When the (001) surface plane of ZrCoGe (space group Pnma) (7.1 Å thick film) is calculated with r2SCAN meta-GGA, the electronic DOS in a window of about ±0.2 eV centered on the Fermi energy is 1.009 states/eV per atom.
We ran DFT (PBEsol) on PdIn$_2$ (space group I4/mcm) and found that its compression modulus is 93 GPa.
When Al$_{12}$Co$_2$Ni (space group C2/m) is calculated with EAM (force field) (remark: doubtful: it relaxed to a cell whose proportions differ from the given one's by over 8%), the G$_H$ is 41.11 GPa, the modulus of elasticity (Hill average) is 108.3 GPa, the maximum zone-centre vibrational frequency of the computational cell is 369.7 1/cm, the mixing enthalpy with respect to Cmmm Al$_4$Co and Cmmm Al$_4$Ni is -7.024 meV atom⁻¹, the Poisson's ratio (Hill) is 0.318 and the aggregate compressional wave velocity V$_P$ is 6.453 km s⁻¹.
We ran HSEsol on the (010) surface plane of NbRhNi (space group Amm2) (3.6 Å thick film) and found that its calculated band gap E$_g$ is 0.00 eV.